Computed values

At the transition-state theory on rev-vdW-DF2//r2SCAN+rVV10 (no better than guessing on published processes) level, the initial uptake of MoO2Cl2 after the inhibitor butylphosphonic acid (100 Pa; a full layer wherever it stays) on clean Mo(110) vs. SiOCH modelled as methylated a-SiO$_{2}$ with 2.8 Si-CH$_{3}$/nm² and 1.4 OH/nm² (10 Pa precursor partial pressure) (remark: this method missed its lab check on sticking probabilities; first steps on ideal surfaces, not a film's selectivity; one patch of a glass that a learned potential made; the slab may have a lower form; this approach missed its lab check on selectivity; uptake on SiOCH is rough) shows a log10 uptake rate on Mo(110) minus log10 uptake rate on SiOCH at 250 °C of -27.0.